Ga3AlP2Sb2 [Cmm2] / SevenNet-0 (machine-learned potential) / bulk modulus B: 56 GPa
WPtCu [P-6m2] / PBEsol / bulk modulus B: 282 GPa
Cs3Sc2AlSb3H3 [R3] / HSE06 / bulk modulus B: 22 GPa
Mg6ZnGa [Pm-3] / HSE06 / bulk modulus B: 42 GPa
VNbC2 [Pmm2] / MACE-MPA-0 (machine-learned potential) / bulk modulus B: 322 GPa
AuTaO3 [R-3c] / N12 / bulk modulus B: 217 GPa
VCr2SiC4 [P3m1] / HSE06 / bulk modulus B: 233 GPa
YZr2Ni [P4mm] / PBEsol / bulk modulus B: 86 GPa
RhSn2 [Fm-3m] / HSE06 / bulk modulus B: 118 GPa
K3Ta2NbO9 [Cmmm] / PBEsol / bulk modulus B: 199 GPa
YTiNi4Ga2 [P-6m2] / PBEsol / bulk modulus B: 134 GPa
VMn3Sn2C2 [P3m1] / PET-OMat-S (machine-learned potential) / bulk modulus B: 122 GPa
TiNi2Ge [P63/mmc] / PBEsol / bulk modulus B: 188 GPa
LaZrSbO6 [P312] / PET-MAD-S 1.6 (machine-learned potential) / bulk modulus B: 131 GPa
Mg2PbSe4 [I-42m] / LDA / bulk modulus B: 25 GPa
YRh4CuGa2 [P4/mmm] / PET-OMAD-S (machine-learned potential) / bulk modulus B: 172 GPa